DFT results

glassy Ti₀.₅₁Al₀.₄₉Ox by r²SCAN+rVV10 (remark: a learned potential made the glass) → mass density 3.668 g/cc, Young's modulus 148 GPa, mean number of nearest neighbours around a cation 5.26, bond length averaged over all bonds 1.893 Å, formation energy -3.26 eV/atom